Within r2SCAN, Ca1 N1 Na1 (space group P4/nmm) is found to have a mass per unit volume of 2.86 g cm⁻³, an energy relative to competing phases of 255 meV atom⁻¹ and an E_coh of 2.97 eV per atom.

Within r2SCAN, Au4 Pd1 (space group I4/m) is found to have a mass per unit volume of 17.52 g cm⁻³, an energy relative to competing phases of 0 meV atom⁻¹, an E_coh of 3.60 eV per atom and a DOS(EF) of 0.29 per eV per atom.

Within r2SCAN+rVV10, Nb1 Pb1 Te2 (space group P6̄m2) is found to have a mass per unit volume of 7.96 g cm⁻³, an energy relative to competing phases of 75 meV atom⁻¹, an E_coh of 4.15 eV per atom and a DOS(EF) of 0.51 per eV per atom.

As1 K1 S2 (space group Pc) was studied in rev-vdW-DF2, where its mass per unit volume equals 2.59 g cm⁻³ and its energy relative to competing phases equals 27 meV atom⁻¹.

Within r2SCAN, N3 S1 Sc4 (space group C2/m) is found to have a mass per unit volume of 4.10 g cm⁻³, an energy relative to competing phases of 89 meV atom⁻¹, an E_coh of 6.26 eV per atom and a DOS(EF) of 0.18 per eV per atom.

Cd4 Lu1 Ni1 (space group Cmcm) was studied in r2SCAN, where its mass per unit volume equals 9.26 g cm⁻³, its energy relative to competing phases equals 44 meV atom⁻¹, its E_coh equals 2.38 eV per atom and its DOS(EF) equals 0.46 per eV per atom.

Bi3 Br2 Na1 O4 (space group Amm2) was studied in r2SCAN, where its mass per unit volume equals 7.38 g cm⁻³, its energy relative to competing phases equals -28 meV atom⁻¹ and its E_coh equals 3.62 eV per atom.

Cd4 Rb1 Sb3 (space group P4/mmm) was studied in r2SCAN+rVV10, where its mass per unit volume equals 6.06 g cm⁻³, its energy relative to competing phases equals 2 meV atom⁻¹, its E_coh equals 2.06 eV per atom and its DOS(EF) equals 0.06 per eV per atom.

Li2 Mg1 Tl1 (space group F4̄3m) was studied in r2SCAN, where its mass per unit volume equals 5.14 g cm⁻³, its E_coh equals 1.99 eV per atom and its DOS(EF) equals 0.275 per eV per atom.

Within r2SCAN, LaAlPb (space group I41md) is found to have a mass per unit volume of 7.33 g cm⁻³, an E_coh of 3.96 eV per atom and a DOS(EF) of 0.289 per eV per atom.

Within r2SCAN+rVV10, potassium bromate (space group R3m) is found to have a mass per unit volume of 3.42 g cm⁻³, an energy relative to competing phases of 115 meV atom⁻¹ and an E_coh of 2.91 eV per atom. Measurements on KBrO3 (R3m) find a density of 3.27 g/cm³ (hexagonal, 298 K).

Within r2SCAN, Fe1 In1 Rh2 (space group Fm3̄m) is found to have a mass per unit volume of 10.46 g cm⁻³, an energy relative to competing phases of 18 meV atom⁻¹, an E_coh of 4.84 eV per atom and a DOS(EF) of 1.02 per eV per atom.

YBC (space group C2/m) was studied in r2SCAN, where its mass per unit volume equals 4.37 g cm⁻³ and its DOS(EF) equals 0.21 per eV per atom.

Within r2SCAN, ZnGa2GeO6 (space group Pna21) is found to have a mass per unit volume of 6.11 g cm⁻³, an energy relative to competing phases of 68 meV atom⁻¹ and an E_coh of 4.69 eV per atom.

Within r2SCAN+rVV10, Cl6 Cs2 Mn1 Sn1 (space group P4/mbm) is found to have a mass per unit volume of 3.67 g cm⁻³, an energy relative to competing phases of 28 meV atom⁻¹ and an E_coh of 3.48 eV per atom.

I1 La2 Os2 (space group P6₃/mmc) was studied in r2SCAN+rVV10, where its mass per unit volume equals 9.09 g cm⁻³, its energy relative to competing phases equals -40 meV atom⁻¹, its E_coh equals 6.08 eV per atom and its DOS(EF) equals 1.18 per eV per atom.

Within r2SCAN, Cs3 Cu1 Pd1 S4 (space group Cmcm) is found to have a mass per unit volume of 4.05 g cm⁻³, an energy relative to competing phases of 33 meV atom⁻¹ and an E_coh of 3.35 eV per atom.

Ir1 Rh2 Sn1 (space group I4/mmm) was studied in r2SCAN, where its mass per unit volume equals 14.10 g cm⁻³, its E_coh equals 5.47 eV per atom and its DOS(EF) equals 1.199 per eV per atom.

Bi2 I1 La1 O4 (space group P4/mmm) was studied in r2SCAN+rVV10, where its mass per unit volume equals 8.05 g cm⁻³, its energy relative to competing phases equals -74 meV atom⁻¹ and its E_coh equals 4.88 eV per atom.

Pb1 Zr3 (space group Pm3̄m) was studied in r2SCAN, where its mass per unit volume equals 8.74 g cm⁻³, its energy relative to competing phases equals 32 meV atom⁻¹, its E_coh equals 5.19 eV per atom and its DOS(EF) equals 1.03 per eV per atom.

Within optB86b-vdW, Ca1 N1 Sr1 (space group P3m1) is found to have a mass per unit volume of 3.02 g cm⁻³, an energy relative to competing phases of 20 meV atom⁻¹ and a DOS(EF) of 0.30 per eV per atom.

Cu1 Li1 (space group P4/mmm) was studied in r2SCAN, where its mass per unit volume equals 4.69 g cm⁻³, its E_coh equals 2.70 eV per atom and its DOS(EF) equals 0.30 per eV per atom.

Within r2SCAN, C15 LaRu₂ is found to have a mass per unit volume of 9.97 g cm⁻³, an energy relative to competing phases of 62 meV atom⁻¹ and a DOS(EF) of 1.01 per eV per atom.

Within r2SCAN, La2C2I (space group C2/c) is found to have a mass per unit volume of 5.84 g cm⁻³, an E_coh of 5.74 eV per atom and a DOS(EF) of 0.407 per eV per atom.

Bi1 Li1 O1 S1 (space group P4/nmm) was studied in r2SCAN+D4, where its mass per unit volume equals 6.07 g cm⁻³.

Within r2SCAN+rVV10, Al1 Si1 Te3 (space group P3̄1m) is found to have a mass per unit volume of 4.99 g cm⁻³, an energy relative to competing phases of -26 meV atom⁻¹ and an E_coh of 3.54 eV per atom.

Within r2SCAN+rVV10, Br2 Nb1 Se2 (space group P1̄) is found to have a mass per unit volume of 5.23 g cm⁻³, an energy relative to competing phases of -17 meV atom⁻¹ and an E_coh of 3.93 eV per atom.

Be3 Co2 Ni1 (space group P4/nmm) was studied in r2SCAN, where its mass per unit volume equals 6.61 g cm⁻³, its energy relative to competing phases equals 2 meV atom⁻¹, its E_coh equals 4.54 eV per atom and its DOS(EF) equals 0.45 per eV per atom.

Fe1 Sb1 Te1 (space group P2₁/c) (nonmagnetic calculation) was studied in r2SCAN, where its mass per unit volume equals 8.29 g cm⁻³ and its E_coh equals 3.13 eV per atom. In experiments on Fe1 Sb1 Te1 (arsenopyrite type, P21/c), the density is 7.97 g/cm³ (298 K, X-ray density).

I6 Na2 Pt1 (space group P312) was studied in r2SCAN+rVV10, where its mass per unit volume equals 5.07 g cm⁻³, its energy relative to competing phases equals 88 meV atom⁻¹ and its E_coh equals 2.56 eV per atom.

Within r2SCAN+rVV10, Ag2 K1 P1 (space group Fddd) is found to have a mass per unit volume of 4.03 g cm⁻³, an energy relative to competing phases of 192 meV atom⁻¹ and an E_coh of 2.81 eV per atom.

Ga3 Sc5 (space group P6₃/mcm) was studied in PBEsol, where its mass per unit volume equals 4.42 g cm⁻³ and its DOS(EF) equals 1.28 per eV per atom.